Within r2SCAN, a Zn atom (bonded to 4 O and 1 H; to 5 O without the defect; 1.68 Å from the defect) at an O vacancy holding one H (charge +1; as H on metal; the missing O was bonded to 1 In, 1 Ga and 2 Zn; nearest metals Zn at 1.7 Å, Zn at 1.9 Å, Ga at 2.2 Å, In at 2.5 Å and Zn at 3.1 Å) in underdense amorphous InGaZnO₄ of density 4.75 g/cm³ (remark: not checked against measurements; a learned potential made the glass; without the cell's charged background, about 0.2 eV higher per unit of positive charge; with the core hole its sign may differ) is found to have a Zn 1s XPS binding energy shift (initial-state approximation) referenced to the mean of all Zn sites in the defect-free film of 0.15 eV and an initial-state Zn 1s core-level binding energy shift relative to the same atom in the defect-free structure of 0.58 eV.
wurtzite GaN (P63mc) was studied in r2SCAN, where its phonon f_max equals 22.0 THz, its orientation-averaged slow shear wave velocity equals 4.06 km/s, its direction-averaged vFT equals 4.36 km/s and its angle-averaged longitudinal acoustic (LA) velocity equals 7.63 km/s.
Within one-shot HSE06 on r2SCAN+rVV10 orbitals and geometries, a vacuum-separated Hf₀.₅Zr₀.₅O₂ (100) slab containing 6 cation planes and constructed from the non-centrosymmetric orthorhombic structure (space group Pca2_1) (polar axis c, Hf and Zr in alternate planes, with 3 H2O taken up on each face per 26 Å² cell) (remark: not checked against measurements) is found to have an E_form from bulk monoclinic P21/c and free molecular H₂O at 0 K of -15.3 meV per cation and a ΔE_bulk of the parent phase relative to the m-phase (P21/c) of 66.1 meV per cation.
Within scalar-relativistic r2SCAN, a pair of neutral Si and Zr atoms in vacuum (lowest electronic state found) is found to have an energy gap between the two lowest electronic configurations found at 0.5 Å of 0.73 eV, an energy gap between the two lowest electronic configurations found at 0.9 Å of 0.08 eV, an energy gap between the two lowest electronic configurations found at 1 Å of 0.71 eV, an energy gap between the two lowest electronic configurations found at 1.1 Å of 0.55 eV, an energy gap between the two lowest electronic configurations found at 1.2 Å of 0.20 eV and an energy gap between the two lowest electronic configurations found at 1.3 Å of 0.21 eV.
gaseous MoOCl(NMe2) (name: chloro(dimethylamido)oxomolybdenum) was studied in B2GP-PLYP-D3(BJ)//ωB97X-D3(BJ) (remark: not checked against measurements; a ground state's spin is unsure), where its EA_v equals 1.10 eV and its AEA equals 1.32 eV.
Interstitial C in tetragonal GeO₂ was studied in r2SCAN, where its Q_Bader(C), q = +4 equals 2.34 e, its Q_Bader(C), q = +2 equals 1.18 e and its Q_Bader(C), q = 0 equals 0.28 e.
Within PBEsol, 6-atom indium cluster on the (0001) surface of ruthenium (lowest form found, unreacted with the surface) (remark: the same calculation in r2SCAN+rVV10 missed its lab check; a larger cell may hold a lower, longer shape) is found to have an energy gain per atom on clustering of isolated adatoms (positive if clustering is favourable) of 0.17 eV, a detachment energy of one atom to an isolated adatom of 0.41 eV, an E_bind per atom, free-atom reference (positive = stable) of 3.69 eV, a splitting energy into 4-atom + 2-atom adsorbed clusters of 0.54 eV and a splitting energy into 3-atom + 3-atom adsorbed clusters of 0.36 eV.
a 5-atom Au cluster on bare WC(0001), ending in W (lowest form found, unreacted with the surface) was studied in RPBE (remark: the same calculation in r2SCAN+rVV10 missed its lab check; a larger cell may hold a lower, longer shape), where its energy gain per atom on clustering of isolated adatoms (positive if clustering is favourable) equals -0.06 eV, its detachment energy of one atom to an isolated adatom equals -0.09 eV, its formation energy per atom relative to the bulk metal equals -0.52 eV, its E_bind per atom, free-atom reference (positive = stable) equals 2.97 eV and its splitting energy into 3-atom + 2-atom adsorbed clusters equals -0.02 eV.
the Ta-terminated rock-salt TaN(111) / C54 TiSi2(001) junction (listed from the bottom up, matched at 7:3 surface cells, strained by up to 0.3%, each crystal's close-packed rows turned from the last one's by 18°, with a the shortest axis and c the longest) was studied in PBEsol+SOC + Landauer transport (remark: the same calculation in r2SCAN missed its lab check on sharp joins of pure metals; an idealized interface), where its specific resistance equals 2.36 fΩ m², its average electron reflection probability R from the lower TaN side equals 82.5 %, its mean electron reflection probability for incidence from the upper TiSi₂ equals 48.5 % and its ballistic Landauer conductance per unit area equals 0.2778 ×10¹⁵ S/m².
Within ωB97M-V//r2SCAN+rVV10 with a CCSD(T) cluster correction, the reaction SiH4(g) + Cl* → H* + SiH3Cl(g) (exchange with a surface group; the two bonds swap partners) at a surface Si atom on Si(001)-(2×1):Cl at an in-plane strain of −3.0% (2.22 nm² cell) (remark: not checked against measurements) is found to have an adsorption energy before reaction (negative if bound) of -0.13 eV, a reaction energy from separated reactants to separated products of -0.06 eV and a reaction energy to the adsorbed product state, referenced to the separated reactants, before desorption of 0.14 eV.
Within r2SCAN ΔSCF on HSE06 geometries, a Si atom (bonded to 3 O at 1.61 to 1.64 Å and 1 Si at 2.31 Å; 1.5 Å from the defect's centre; 2.1 Å into the amorphous SiO2 from the interface) at an O vacancy (charge 0; 2.5 Å into the amorphous SiO2 from the interface) in a stack of SiO2 on Si(110) (remark: atoms' shifts narrowly missed their lab check; one small model of the interface; the frozen core made Si's shifts 12% too large in test molecules) is found to have a Si 2p chemical shift relative to the same atom in the absence of the defect of -0.83 eV.
Within PBEsol, substitutional Al on the V sublattice paired with a single V vacancy in tetragonal Al₃V (I4/mmm) (D022 structure) (remark: the same calculation in r2SCAN missed its lab check on diffusion in compounds; uses lower magnetic states in which it wasn't relaxed) is found to have a migration barrier in the basal plane of 3.65 eV, a sum of defect formation energy and basal-plane migration barrier, stoichiometric crystal at 300 °C of 6.72 eV, a c-axis migration barrier of 4.55 eV, a c-axis diffusion activation energy Q, E_f + Em, stoichiometric composition at 300 °C of 7.63 eV and a migration barrier along the c axis relative to the lowest metastable state on the path of 4.24 eV.
Within ωB97X-D3(BJ), gaseous TeF4 (name: tellurium tetrafluoride) is found to have a min. Te-F distance (centre to ligand) of 1.845 Å, a center-to-ligand d_max(Te–F) of 1.911 Å, a smallest F–Te–F valence angle of 85 degrees and a θ_max(F–Te–F) of 163 degrees.
The reaction HfCp(NMe2)3 → C11H22HfN3* + H* (by C-H scission; HfCp(NMe2)3 = (cyclopentadienyl)tris(dimethylamido)hafnium) at a full inhibitor layer of 2,2,6,6-tetramethyl-3,5-heptanedione (enol) (bound by Hthd → C11H19O2* + ½ H2; 1.3 per nm²), less one molecule per cell, on clean (111) surface of copper (1.48 nm² cell) was studied in r2SCAN+rVV10 (remark: not checked against measurements; a product has no bond to the surface, and might desorb; the inhibitors move aside, over an unknown barrier), where its ΔE, separated reactants → adsorbed products equals -0.94 eV.
interstitial H in amorphous Ga-Zn oxide (Ga:Zn = 1:1) (mean over O sites bonded to 3 Ga) was studied in r2SCAN (remark: a learned potential made the glass; not checked against measurements), where its ΔE relative to the O-site average, q = +1 equals 0.29 eV.
The etch step *OH + *OH → *O + H2O(g) (H2O forming from OH and a neighbouring OH; once the site has reacted with 2 HBr) on clean (1̄11) facet of m-ZrO₂ (1.33 nm² cell) was studied in r2SCAN+rVV10 (remark: not checked against measurements; a better way to the gas may need less; a higher saddle may lie on the way; the initial surface may have a lower form; the saddle covers only a later part of the step), where its overall barrier including desorption (largest rise from any state to a later one) equals 2.58 eV.
Y_B at the (111) intrinsic stacking fault in cubic BN (F4̄3m) (charge 0) was studied in r2SCAN, where its net atomic charge of Y from Bader analysis, site nearest the fault plane equals 1.92 e, its nearest-neighbour distance of Y at the site closest to the fault plane equals 1.992 Å, its QTAIM charge of Y at a site remote from the fault equals 1.89 e, its nearest-neighbor distance of Y far from the fault equals 1.97 Å and its V_rel (far from the fault) equals 18.3 Å³.
the complexation of aqueous [NbO(OH)₃(H₂O)₂] by H₄SiO₄ to form [NbO(H₃SiO₄)(OH)₂(H₂O)₂] with loss of H₂O (ligand, in any protonation state: silicate) was studied in LC-ωPBE-D3(BJ)/SMD//B3LYP-D4 with no outer waters (remark: not checked against measurements, and ωB97M-V/SMD's mean absolute error on binding constants is 8.1 log units), where its decimal logarithm of the equilibrium constant K at 25 °C equals 3.3.
Within r2SCAN+SOC, monoclinic Ni₃Te₂ (P2₁/m) (r2SCAN structure, axes b < a < c) is found to have a mean Fermi velocity vF of 3.11 ×10⁵ m/s.
The reaction RuCp2 → C10H9Ru* + H* (by C-H scission, with further changes of bonds; RuCp2 = bis(cyclopentadienyl)ruthenium) on bare C54-TiSi2(001) (1.57 nm² cell, gas at 10 Pa) was studied in transition-state theory on rev-vdW-DF2//r2SCAN+rVV10 (remark: this method missed its lab check on sticking probabilities; a higher saddle may lie on the way; includes a rearrangement of the surface; other bonds change too; the adsorbed molecule has a nearly broken bond; the slab has a lower form), where its Arrhenius activation energy of the reaction from the adsorbed state at 250 °C equals 0.19 eV and its log10[k(250 °C)/s⁻¹] for the adsorbed precursor state reacting equals 11.3.
The reaction BuSH → SBu* + H* (by S-H scission, opening one of the surface's Si-Ge bonds; BuSH = butanethiol) on Si0.5Ge0.5(100), with OH on each dimer's Si and H on its Ge, on alternate sides of the row (1.22 nm² cell, gas at 10 Pa) was studied in transition-state theory on rev-vdW-DF2//r2SCAN+rVV10 (remark: this method missed its lab check on sticking probabilities; one random arrangement of the alloy), where its Arrhenius activation energy of the reaction from the adsorbed state at 250 °C equals 1.12 eV, its log10[k(250 °C)/s⁻¹] for the adsorbed precursor state reacting equals 1.3, its log10 of the back-reaction rate constant in s⁻¹ at 250 °C equals 1.0 and its log10 of the one-way (forward) rate per site in s⁻¹ at 250 °C, with no reverse reaction equals -6.5.
Within scalar-relativistic LDA, a pair of neutral I and Ta atoms in vacuum (lowest electronic state found, relative to the separate atoms) (remark: not checked against measurements) is found to have a two-body interaction energy at 0.9 Å separation of 465.2 eV and a two-body interaction energy at 1 Å separation of 297.4 eV.
Within PBE0-D3(BJ)//ωB97X-D3(BJ), gaseous ZrCl2(OEt)⁻ (singlet, anion of: dichloro(ethoxo)zirconium) is found to have a singlet–triplet electronic energy gap (ET − ES) of 0.09 eV.
B on Si's site next to a vacancy of O in α-quartz SiO2 (P3221) (charge +1, atom: O with 1 B at 1.35 Å and 1 Si at 1.60 Å, 1.4 Å from the defect) was studied in r2SCAN ΔSCF (remark: such values missed their lab check; an unsure alignment), where its O 1s XPS chemical shift relative to the defect-free host equals 0.69 eV and its initial-state contribution to the O 1s core-level shift relative to the perfect crystal equals 0.59 eV.